{"formula": "Cu3Ga3Si5P8S4", "sg": "I-4", "xc": "HSE06", "calculated smallest direct gap [eV]": 1.96, "volumetric mass density [g/cm³]": 3.51, "formation energy ΔEcp relative to the most competing phases [meV atom⁻¹]": 20}
{"formula": "La8Ga15AsO36", "sg": "Cm", "xc": "HSE06", "calculated smallest direct gap [eV]": 4.06, "calculated SOC-corrected band gap [eV]": 3.99, "volumetric mass density [g/cm³]": 5.82, "formation energy ΔEcp relative to the most competing phases [meV atom⁻¹]": 112}